Calculated properties

a free-standing (011) film of 8 cation layers cut from polar orthorhombic (Pca21) ZrO2, polar axis c, at +3% biaxial strain, bare, faces named by its polarization as cut; HSE06 on r²SCAN+rVV10 geometries (remark: not checked against measurements; the film left that phase as it relaxed, and what it became depends on the search); (E$_{slab}$ − N·E$_{bulk}$)/(2A), with E$_{bulk}$ at the same strain as the slab 1.174 J m⁻²; E$_{rel}$ (ref. bulk m-phase, P21/c, at zero strain) 493.0 meV per cation; electron potential energy in vacuum outside the positive polar surface minus that outside the negative one 0.00 eV
vacuum-separated HfO$_{2}$ (111) slab containing 5 cation planes and constructed from the nonpolar orthorhombic structure (space group Pbcn), indexed on a 4.9 × 5.7 × 5.2 Å cell, at -3% biaxial strain, bare; r²SCAN on r²SCAN+rVV10 geometries (remark: not checked against measurements; the film left that phase as it relaxed, and what it became depends on the search); (E$_{slab}$ − N·E$_{bulk}$)/(2A), with E$_{bulk}$ at the same strain as the slab 1.212 J m⁻²; E$_{rel}$ (ref. bulk m-phase, P21/c, at zero strain) 514.5 meV per cation; absolute difference in E$_{vac}$ between the top and bottom surfaces 0.00 eV
polar o-phase (Pca21) Hf$_{0.5}$Zr$_{0.5}$O$_{2}$ (101) film with 3 layers of metal ions and vacuum on both sides, polar axis c, Hf and Zr in alternate planes, bare, faces named by its polarization as cut; PBEsol on r²SCAN+rVV10 geometries (remark: not checked against measurements; the film left that phase as it relaxed, and what it became depends on the search); surface excess energy per unit area relative to the parent crystal, averaged over both sides 1.553 J m⁻²; ΔE$_{tot}$ w.r.t. the bulk P21/c phase 1244.0 meV per cation; electron potential energy in vacuum outside the positive polar surface minus that outside the negative one 0.07 eV
6-cation-layer free-standing (0001) slab of hexagonal wurtzite AlN (P63mc), 2×2 cell, with 2 × (F⁻ added on the positive face and H⁺ added on the negative face) per 33 Å² cell; HSE06 on r²SCAN+rVV10 geometries (remark: not checked against measurements; includes the effect of the field from its faces' net charge); surface excess energy per unit area relative to the parent crystal and gaseous HF at 0 K, averaged over both sides 0.778 J m⁻²; energy with respect to bulk wurtzite (P63mc) and gas-phase HF at 0 K 134.8 meV per cation
10-cation-layer free-standing (0001) slab of hexagonal wurtzite ZnO (P63mc), bare; r²SCAN on r²SCAN+rVV10 geometries (remark: not checked against measurements; the relaxation didn't fully converge; unsure, as the film's gap is nearly or fully closed in r2SCAN+rVV10; includes the effect of the field from its faces' net charge); surface excess energy per unit area relative to the parent crystal, averaged over both sides 2.008 J m⁻²; E$_{rel}$ (ref. bulk WZ, P63mc) 226.6 meV per cation